DFT results

When triclinic C16H8N2 (P-1) (under 3 GPa) is calculated with r²SCAN+D3(BJ), the mean electron effective mass is 1.52 m_e.
When tetragonal CuAsN2 (I-42d) is calculated with hybrid DFT (HSE06), the calculated band gap is 1.61 eV.
When Mo2SSe3 (Cm) is calculated with r²SCAN+D3(BJ), the volume is 19.8 Å³/atom.
We ran DFT (r2SCAN) on tetragonal Mn4N3 (I4/mmm) and found that its density of states within about 0.2 eV of the Fermi level is 0.505 states/eV per atom, its spin polarisation near the Fermi level is -16.56 % and its largest spin moment on one atom is 2.940 μB.